We ran DFT-r2SCAN on TmPd2Si2 (I4/mmm) and found that its unscreened plasma frequency is 5.61 eV, its rms band velocity at the Fermi level is 6.96 ×10⁵ m/s, its interconnect figure of merit ρλ is 11.1 ×10⁻¹⁶ Ω m², its minimum plasma frequency is 4.78 eV, its maximum plasma frequency is 6.98 eV and its figure of merit ρλ along the optimal transport axis is 7.58 ×10⁻¹⁶ Ω m². We ran DFT-r2SCAN on hexagonal SrPdSn (P-62m) and found that its formation energy per atom is -0.75 eV atom⁻¹. We ran DFT-r2SCAN on rhombohedral NiPd3Se6 (R3) and found that its partial DOS of Ni 3d states at E_F per eV and Ni atom is 0.58, its partial DOS of Pd 4d states at E_F per eV and Pd atom is 0.37 and its partial DOS of Se 4p states at E_F per eV and Se atom is 0.41. When rhombohedral LaRhIr2Al4 (R-3m) is calculated with DFT-r2SCAN, the 5d-projected electron count per Ir site in the occupied bands is 8.2, the occupied Ir 5d band centre relative to E_F is -3.02 eV, the 3p-projected electron count per Al site in the occupied bands is 2.1 and the occupied Al 3p band centre relative to E_F is -3.82 eV. When Sr4Au3Bi (I4/mmm) is calculated with DFT-r2SCAN, the optical absorption per unit volume of a small spherical particle in water between 400 and 700 nm is 29 μm²/μm³ and the optical absorption per unit volume of a small spherical particle in water between 700 and 1350 nm is 6.7 μm²/μm³. When tetragonal Ti4AgIn3 (I4/mmm) is calculated with DFT-r2SCAN, the 5p-projected electron count per In site in the occupied bands is 2.6 and the occupied In 5p band centre relative to E_F is -3.08 eV. We ran DFT-r2SCAN on tetragonal Rh2CuSb (I4/mmm) (remark: metallic, and in good metals electrons carry most of the heat) and found that its bulk modulus divided by modulus of rigidity is 2.95, its P-wave velocity V_P is 5.13 km s⁻¹, its transverse sound velocity is 2.48 km s⁻¹, its v_m is 2.78 km s⁻¹, its Debye temperature is 339 K and its minimum lattice thermal conductivity κ_min is 0.94 W/(m K). When orthorhombic Fe3Co5 (Amm2) is calculated with DFT-r2SCAN, the theoretical energy gap is 0.00 eV. When SrMg2Sn2 (P4/nmm) is calculated with DFT-r2SCAN, the reflectance at 450 nm is 49 %, the reflectance at 550 nm is 55 %, the reflectance at 633 nm is 47 % and the reflectance at 650 nm is 46 %. We ran DFT-r2SCAN on tetragonal BaPd4Ag8 (I4/mmm) and found that its 5p-projected electron count per Ba site in the occupied bands is 6.0, its occupied Ba 5p band centre relative to E_F is -13.60 eV, its 4d-projected electron count per Pd site in the occupied bands is 9.5, its occupied Pd 4d band centre relative to E_F is -2.33 eV, its 4d-projected electron count per Ag site in the occupied bands is 9.9 and its occupied Ag 4d band centre relative to E_F is -4.62 eV. When cubic Li4GaF7 (F-43m) is calculated with DFT-r2SCAN, the formation energy per atom is -3.07 eV atom⁻¹. When orthorhombic Li4CaEuGe2 (Pmm2) is calculated with DFT-r2SCAN, the net magnetic moment μ is 0.00 Bohr magnetons per atom.